DFT results

otherwise H-covered Ge(110), band of the Ge-H stretch of GeH bonded to three Ge (one mode per cell) at the reacting site before the step GeH4(g) → GeH3* + H* (at two bonded surface atoms (bare Ge and bare Ge)), 1.4 nm² cell by PBEsol (remark: not checked against measurements) => IR intensity per cell with the field normal to the surface 15 km/mol
amorphous In-Zn mixed oxide with a molar In-to-Zn ratio of 1:1, In atom (bonded to 6 O; 3.00 Å from the defect) at interstitial H (charge -1; as a hydroxyl; nearest metals Zn at 2.4 Å, Zn at 2.4 Å, Zn at 2.5 Å, In at 2.7 Å and In at 3.0 Å) by r2SCAN (remark: such values missed their lab check, which had only other elements; a learned potential made the glass; it may ionize in a larger cell; metals trap two of the electrons, and in HSE06 such forms are almost never as stable as charge +1) => QCC C_Q for In-115 -317 MHz, EFG asymmetry parameter η 0.85
amorphous In-Ga-Zn oxide (In:Ga:Zn = 1:1:4), O atom (bonded to 1 Ga and 3 Zn at 1.83 to 2.12 Å), defect-free, quenched sample 2 by r²SCAN with semicore states (remark: such values missed their lab check; a learned potential made the glass) => C_Q (e²qQ/h) of ¹⁷O -3.19 MHz
bare, unpassivated (100) TiN, C atom (bonded to 3 C and Ru; one of 2 alike) of intact adsorbed tricarbonyl(2,3-dimethylbutadiene)ruthenium, surface concentration Γ = 0.86 nm⁻² by r²SCAN on r²SCAN+rVV10 geometries (remark: a charge-transfer final state, so the main line may lie higher) => atoms-in-molecules (AIM) charge on C with the core vacancy present and its charge counted -1.19 e, screening electrons gained by the adsorbate with the core hole (Bader count, which overstates charge transfer) 0.81
C-type Y₂O₃, Oᵢ–Oᵢ pair, charge -2, atom: O with 1 O at 1.49 Å and 3 Y at 2.21 to 2.40 Å, part of the defect by HSE06 ΔSCF on r²SCAN geometries (remark: such values missed their lab check) => O 1s core-electron binding energy shift (ΔCEBE) relative to the pristine lattice 2.28 eV
Sc-site Cl at the commensurate Al₃Sc(111)/TiN(111) heterointerface, N-terminated on the TiN side, substituting on the most open Sc site, one solute atom per 0.87 nm², matched at 1:4 surface cells, rotated by 0°, TiN strained by -3.4% and -3.4% by r2SCAN (remark: not checked against measurements; an idealized interface, with no sites tried inside the TiN) => segregation energy from substitutional solution in the Al₃Sc bulk (negative when the solute is bound) -1.25 eV
gas-phase reaction MoO2(tBu-amd)2 → MoO(tBu-amd)2 + O, tBu-amd: N,N'-di-tert-butylacetamidinato by PBE0-D3(BJ) (remark: not checked against measurements; the functionals disagree widely) => bond dissociation energy at 298 K (as an enthalpy) 494.4 kJ mol⁻¹, ΔS_rxn at 298 K and 1 bar 129 J/(mol K)
tetragonal (P42/nmc) ZrO₂ co-doped with Al on 12.5% and Si on 6.25% of the cation sites, with compensating vacancies on 3.12% of the O sites, fully relaxed, single Zr₂₆Al₄Si₂O₆₂ SQS by HSE06 (remark: the same calculation in r2SCAN+rVV10 missed its lab check) => one third of the trace of the static dielectric tensor at fixed strain 37.5, lowest principal static dielectric constant at constant strain 20.3, middle eigenvalue of the static dielectric tensor at fixed strain 34.2, largest principal static ε_r at constant strain 58.0
the gas-phase ion-pair formation e⁻ + SbH2(NH2) → SbH(NH2)⁺ + H⁻ + e⁻ by r²SCAN-D4//ωB97X-D3(BJ) (remark: not checked against measurements) => thermochemical threshold at 0 K 9.25 eV
Hf₀.₅Zr₀.₅O₂ with the tetragonal P42/nmc structure, epitaxially strained to the (111) plane of the polar phase at 0% biaxial strain, in its own lowest-energy orientation, single Hf₁₆Zr₁₆O₆₄ SQS by HSE06 on r²SCAN+rVV10 geometries (remark: the same calculation in r2SCAN+rVV10 missed its lab check) => film energy relative to the polar orthorhombic phase (Pca2_1) film 54.7 meV per formula unit
amorphous mixed oxide of indium, gallium and zinc in the atomic proportions 2:2:1, O atom (bonded to 2 In, 1 Ga and 2 Zn at 1.97 to 2.60 Å), defect-free quenched configuration #3 by r²SCAN with semicore states (remark: such values missed their lab check; a learned potential made the glass) => C_Q (e²qQ/h) of ¹⁷O -2.45 MHz
ZnInGaO₄ in R3m, #160, Cr_{Zn} by DD-RSH-CAM => shortest Cr–O separation, defect charge +1 1.90 Å, displacement of Cr from the lattice site in charge state +1 0.19 Å
V_O defect in amorphous Ga-Zn oxide, Ga/Zn = 1/2, 156-atom supercell, sample 5 by DD-PBE0 (remark: a learned potential made the glass; not checked against measurements) => E_C − ε(+2/0) with each charge state at its lowest-energy site 0.65 eV
MgO(111) after surface hydroxylation, with 13.1 OH/nm² in bridging positions, C atom (in C2F3O2; bonded to 2 O and C) of the adsorbed product of the step OH* + CF3COOH → O2CCF3* + H2O, surface concentration Γ = 1.09 nm⁻² by r²SCAN on r²SCAN+rVV10 geometries (remark: the product may have lower forms) => ground-state Bader charge of C 1.81 e
perovskite SrTiO₃ with 1 Sr substituting for Ti and 1 O vacancy per 8 formula units, most stable configuration found, fully relaxed, P1 symmetry, pseudocubic a ≤ b ≤ c by r²SCAN+rVV10 (remark: not checked against measurements; omits the quantum motion that keeps real SrTiO3 non-polar; includes local shifts around the defects) => mean polar off-centring of titanium along the a axis 0.115 Å, polar displacement parallel to b averaged over titanium sites 0.078 Å, average polar displacement of Ti along c 0.113 Å
the aqueous conversion of [Ge(HO2)2(OH)2(H2O)] (trigonal bipyramidal, singlet, ligand bound by 2 O, protonated at O ×2) to [Ge(HO2)2(OH)2] (tetrahedral, singlet, ligand bound by 2 O, protonated at O ×2), balanced by liquid water; ligand, in any protonation state: peroxide by ωB97M-V/SMD//B3LYP-D4 with 12 explicit outer waters and a learned potential's vibrations (remark: not checked against measurements; unsure by about 10 kJ/mol) => ΔG°(25 °C) 11.0 kJ mol⁻¹
As-doped 2H-MoS₂ (P63/mmc) with 2.08% of S sites substituted (7.7×10²⁰ cm⁻³), neutral dopants periodically arranged in the layered bulk, cell fixed to the undoped r2SCAN+rVV10 one, spin-orbit interaction omitted by LAK on r²SCAN+rVV10 geometries (remark: not checked against measurements) => host-core-aligned shift of the valence band maximum (VBM) with doping 0.083 eV, remaining spectral weight at the top of the valence band 96 %, As contribution to the valence band maximum 2.1 %, energy shift of the bottom of the conduction band on doping, with the cores of the host atoms lined up 0.019 eV, CBM spectral weight 97 %, As contribution to the conduction band minimum 0.1 %
initially bare amorphous HfO2, after replacing 0.8 O per nm² by 2 Cl each, reaction O(surface) + Cl2(g) → 2 Cl(surface) + 1/2 O2(g), 1.20 nm² cell by r²SCAN+rVV10 (remark: not checked against measurements; one patch of a glass that a learned potential made) => mean differential reaction energy over the range from zero to this coverage -2.30 eV
a free-standing (111) film of 5 cation layers cut from monoclinic (P21/c) Hf0.5Zr0.5O2, Hf and Zr in alternate planes, with 4 × (O replaced by NH) on each face per 49 Å² cell by PBEsol on r²SCAN+rVV10 geometries (remark: not checked against measurements; sensitive to the arrangement of H) => abs. face-to-face vacuum-level offset 0.02 eV
gaseous Au(PMe3), name: (trimethylphosphine)gold by ωB97M-V//ωB97X-D3(BJ) (remark: not checked against measurements) => ionization energy without geometry relaxation 5.67 eV, adiabatic ionisation energy 5.53 eV, adiabatic EA with the anion optimized to a complex of weakly interacting fragments 1.07 eV
cleavage of the Si–O bond by aqueous NH₂O⁻ in the SiF₃-OSi(OH)₃ cluster model of SiO₂, 3 extra explicit H2O, [etchant] = 1 M, associative alternative to the lowest pathway found by ωB97M-V/C-PCM//B3LYP-D4 (remark: this method missed its lab check) => Gibbs free energy of activation ΔG‡ at 25 °C for the greatest climb from the reactants or any previously reached minimum 55.1 kJ mol⁻¹
Si(100)-(2×1), with one OH and one H on each dimer, and every OH on the same side of the row, C atom (in C2H4O2; bonded to 3 H and C) of reacted acetic acid (inserted into a surface Si-Si bond), coverage 0.85 per nm² by r²SCAN ΔSCF on r²SCAN+rVV10 geometries (remark: not checked against measurements; other products may be lower) => ΔBE(C 1s) vs. C bonded to 3 H and C in AcOH(g) -1.99 eV, C 1s chemical shift in the initial-state approximation, referenced to carbon bonded to 3 H and one C in the free AcOH molecule -0.15 eV, core-hole screening contribution to the C 1s binding energy shift with respect to C bound to 3 H and another C in gaseous AcOH -1.84 eV
amorphous TiO2, one H2O molecule, at one cell's bottleneck, centred 1.88 Å from the nearest atom of the undisturbed glass, closest contact H to O 1.32 Å by transition-state theory on r²SCAN+rVV10 (remark: not checked against measurements; a learned potential made the glass; for the intact gas, which may also react with the glass; the gas reacts beyond the saddle; a lower path may be missing; uncertain by an order of magnitude or more; a real film may be far more permeable) => decadic logarithm of the gas permeability coefficient in mol·m⁻¹·s⁻¹·Pa⁻¹ for that cell at infinite dilution and 200 °C -30.6, decadic logarithm of the gas permeability coefficient in mol·m⁻¹·s⁻¹·Pa⁻¹ for that cell at infinite dilution and 400 °C -26.4
gaseous Al(SiH3)Cl⁻, singlet, anion of: chloro(silyl)aluminium by ωB97X-D3(BJ) => aluminum–silicon distance 2.581 Å, aluminum–chlorine distance 2.275 Å, ∠Cl–Al–Si 91 degrees